Computed values

[LAK on r2SCAN geometries] am-InGaZnO4, In atom (bonded to 5 O; 3.03 Å from the defect) at an O vacancy holding one H (charge -1; as H on metal; the missing O was bonded to 2 In and 1 Ga; nearest metals Ga at 2.1 Å, Ga at 2.3 Å, In at 2.6 Å, In at 2.8 Å and In at 3.5 Å) (remark: such values missed their lab check, which had only other elements; a learned potential made the glass; it may ionize in a larger cell; metals trap two of the electrons, and in HSE06 such forms are almost never as stable as charge +1): ¹¹⁵In C_Q = 98 MHz